Simulation summary

Au2Ga2Sb in P63/mmc, neutral Au-on-Sb antisite, 30-atom cell by r2SCAN => mean outward relaxation of the nearest neighbours around the defect -0.005 Å, maximum atomic displacement in the host lattice 0.082 Å
Hf5ZrTi2N4 in P1, neutral Hf vacancy (site 4 of 4), 36-atom cell by r2SCAN => mean outward relaxation of the nearest neighbours around the defect 0.011 Å, maximum atomic displacement in the host lattice 0.098 Å
Nb15Ti in Pm-3m, No. 221, neutral niobium vacancy defect (Vac_Nb) (site 4 of 4), 32-atom cell by r2SCAN => mean outward relaxation of the nearest neighbours around the defect -0.155 Å, maximum atomic displacement in the host lattice 0.294 Å
AlGa2InSe4 in P3m1, No. 156, neutral aluminum antisite on the selenium site (Al_Se) (site 3 of 8), 48-atom cell by r2SCAN+D3(BJ) => mean outward relaxation of the nearest neighbours around the defect 0.061 Å, maximum atomic displacement in the host lattice 0.154 Å
ZnCd4SeTe4 in I-4m2, No. 119, neutral tellurium antisite on the cadmium site (Te_Cd) (next to 2 Se and 2 Te), 30-atom cell by HSE06 => mean outward relaxation of the nearest neighbours around the defect 0.136 Å, maximum atomic displacement in the host lattice 0.400 Å
LuTaN2O in Pmc21, neutral N vacancy (site 2 of 3), 40-atom cell by r2SCAN => mean outward relaxation of the nearest neighbours around the defect 0.024 Å, maximum atomic displacement in the host lattice 0.125 Å
orthorhombic CoLa2O4 in Cmce, No. 64, neutral cobalt vacancy defect (Vac_Co), 28-atom cell by r2SCAN => mean outward relaxation of the nearest neighbours around the defect 0.093 Å, maximum atomic displacement in the host lattice 0.154 Å
HfGeO4 in Cmmm, neutral Ge vacancy, 24-atom cell by r2SCAN => mean outward relaxation of the nearest neighbours around the defect 0.287 Å, maximum atomic displacement in the host lattice 0.651 Å
Ge9Si2C in P3m1, No. 156, neutral germanium vacancy defect (Vac_Ge) (site 7 of 9), 48-atom cell by r2SCAN => mean outward relaxation of the nearest neighbours around the defect -0.013 Å, maximum atomic displacement in the host lattice 0.458 Å
Ag2SiTe3 in P21/c, No. 14, neutral silver vacancy defect (Vac_Ag) (site 1 of 2), 24-atom cell by PBEsol => mean outward relaxation of the nearest neighbours around the defect -0.156 Å, maximum atomic displacement in the host lattice 0.287 Å
ordered Sn0.125Ge0.875 in P-4m2, No. 115, neutral germanium vacancy defect (Vac_Ge) (site 2 of 4), 32-atom cell by r2SCAN => mean outward relaxation of the nearest neighbours around the defect -0.395 Å, maximum atomic displacement in the host lattice 0.546 Å
Ti2HfSiO8 in Imm2, No. 44, neutral titanium vacancy defect (Vac_Ti) (site 2 of 2), 48-atom cell by r2SCAN (remark: doubtful: the cell's symmetry or starting geometry may have kept it from a lower structure) => mean outward relaxation of the nearest neighbours around the defect 0.249 Å, maximum atomic displacement in the host lattice 0.445 Å